Calculated properties

Task: estimate the G0W0@ωB97X-D3(BJ)//ωB97X-D3(BJ) result for gaseous Rh(EtCp)(cod) (name: (1,5-cyclooctadiene)(ethylcyclopentadienyl)rhodium) (remark: not checked against measurements).
Answer: vertical ionization energy from occupied level 31 (counted from the HOMO, degenerate levels as one) 25.5 eV and vertical ionization energy from occupied level 32 (counted from the HOMO, degenerate levels as one) 26.7 eV

Q: What does G0W0@ωB97X-D3(BJ)//ωB97X-D3(BJ) give for gaseous NiCl2(OMe2) (name: dichloro(dimethyl ether)nickel) (remark: not checked against measurements)?
A: The vertical ionization energy from occupied level 31 (counted from the HOMO, degenerate levels as one) is 22.8 eV, the vertical ionization energy from occupied level 32 (counted from the HOMO, degenerate levels as one) is 24.0 eV, the vertical ionization energy from occupied level 33 (counted from the HOMO, degenerate levels as one) is 24.2 eV, the vertical ionization energy from occupied level 34 (counted from the HOMO, degenerate levels as one) is 24.2 eV, the vertical ionization energy from occupied level 35 (counted from the HOMO, degenerate levels as one) is 24.5 eV and the vertical ionization energy from occupied level 36 (counted from the HOMO, degenerate levels as one) is 33.6 eV.

Q: What does G0W0@ωB97X-D3(BJ)//ωB97X-D3(BJ) give for gaseous Rh(dmae)2 (name: bis(2-dimethylaminoethoxo)rhodium) (remark: not checked against measurements)?
A: The vertical ionization energy from occupied level 31 (counted from the HOMO, degenerate levels as one) is 29.2 eV.

Q: What does G0W0@ωB97X-D3(BJ)//ωB97X-D3(BJ) give for gaseous Ir(MeCp)(cod) (name: (1,5-cyclooctadiene)(methylcyclopentadienyl)iridium) (remark: not checked against measurements)?
A: The vertical ionization energy from occupied level 31 (counted from the HOMO, degenerate levels as one) is 25.4 eV and the vertical ionization energy from occupied level 32 (counted from the HOMO, degenerate levels as one) is 27.1 eV.